{"compound": "Mg3CdS3Se", "space_group": "Pmmm", "method": "r²SCAN", "formation energy [eV per atom]": -1.36}
{"compound": "monoclinic ordered In0.25Al0.625Ga0.125Te0.25Se0.25S0.5", "space_group": "Cm, monoclinic", "method": "r2SCAN+D4", "remark": "doubtful: it includes the strain energy of another functional's geometry", "formation energy [eV per atom]": -0.72}